| compound | symmetry | case | functional | remark | calculated band gap E_g [eV] | experimental value |
|---|---|---|---|---|---|---|
| CsCl-type RbBr | - | - | PBE0 | - | 5.72 | RbBr (rocksalt, Fm-3m): band gap 7.4 eV |
| Cu3AsP2Cl2 | Fmm2 | - | rSCAN | - | 0.00 | - |
| cadmoselite (CdSe) | - | under biaxial strain of +1.6% in the (112̄0) plane, other dimensions fixed | PBE+D3(BJ) | - | 0.49 | unstrained CdSe (P63mc): band gap 1.7 eV (300 K) |
| R-Nb₂O₅ | - | +1.5% [010] uniaxial strain, lateral dimensions fixed | HSE06@PBE | - | 4.01 | unstrained Nb2O5 (phase not stated): band gap 3.4 eV (approximate) |
| TaNbCo₆ | P4/mmm, #123 | [110], [001] shear strain component = +0.75% | PBE | - | 0.00 | - |
| galena (PbS) | Fm3̄m, #225 | (001)-plane biaxial strain: +0.75% | GW (G₀W₀@PBE) | - | 0.85 | unstrained PbS (Fm-3m): band gap 0.41 eV (bulk) |
| TiMo₃Se₈ | P6̄m2, #187 | - | HSE06 | doubtful: the gap is so narrow that the bands may be crossed or inverted | 0.11 | - |
| La2FeAlO6 | P4/mmm | - | r²SCAN+rVV10 | - | 0.27 | - |